diamond-cubic Ge, C_{Ge}-F_{i}, at the measured lattice, charge -1, C2v symmetry, local vibrational mode: the 3rd highest of 3
functional: r²SCAN
remark: the cell may be too small
KE(defect C)/KE(mode): 0.94
angle of the mode eigenvector to a ⟨110⟩ axis at the defect's carbon atom: 0 deg

HfO2 (Pca21), Si on Hf's site next to Si on Hf's site, charge -2, C1 symmetry, local vibrational mode: the 7th highest of 7
functional: r²SCAN
remark: may lie within the host's longitudinal optical band
fraction of the mode's kinetic energy on one O atom 1.68 Å from the defect Si atom: 0.33
fraction of the mode's kinetic energy on one O atom 1.69 Å from the defect Si atom: 0.24
fractional contribution to the mode's kinetic energy from the defect silicon atom whose nearest oxygen neighbour is further away: 0.10
fraction of the mode's kinetic energy on the defect Si atom that is closer to its nearest O: 0.06
fraction of the mode's kinetic energy on one O atom 1.67 Å from the defect Si atom: 0.03
mode KE fraction on one nearby O: 0.02